Simulation summary

| Compound | Space group | System | Method | Result |
|---|---|---|---|---|
| MgScPd4Ga2 | R-3m | (10-10) surface, 5.1 Å film | r2SCAN | E_vac − EF 3.95 eV |
| Tl2HgBr4 | C2/m | (001) face, 14.8 Å thick film | HSE06 | ionization potential 6.40 eV |
| Ba2Sr8Mg | C2/m | (001) surface, 8.7 Å film | r2SCAN | density of states within about 0.2 eV of the Fermi energy 1.444 states/eV per atom |
| Bi2Se2Te | Immm | (100) face, 8.5 Å thick film | r2SCAN | surface energy σ 0.21 J/m² |